DFT results

We ran DFT-HSE06 on LiNbO3-type ZnSnO3 [R3c, no. 161] and found that its computed direct band gap is 3.20 eV, its density is 6.87 g/cm3 and its energy relative to the most stable decomposition products is 42 meV atom⁻¹. When ZnSnO3 (R3c) is measured, the band gap is 3.4 eV.
When cubic Zn4TeSe3 [P-43m, no. 215] is calculated with DFT-HSE06, the computed direct band gap is 2.13 eV.
We ran DFT-HSE06 on Mg3MnTe4 [Pmm2] and found that its computed direct band gap is 3.25 eV.
We ran DFT-HSE06 on tetragonal ZrOS and found that its computed direct band gap is 1.63 eV.